We ran DFT (r2SCAN) on In₆RhPt₇Sc₂ (Pm, No. 6) (remark: doubtful: the cell and its end members may not have kept one structure) and found that its mixing energy relative to ScRh₄In₃ and ScPt₄In₃ in the R3̄m structure is 5.739 meV atom⁻¹.

When In₃Pt₂Rh₂Sc (Cm, No. 8) is calculated with HSEsol (remark: doubtful: it includes the strain energy of another functional's geometry), the mixing energy relative to ScRh₄In₃ and ScPt₄In₃ in the R3̄m structure is -1.033 meV atom⁻¹.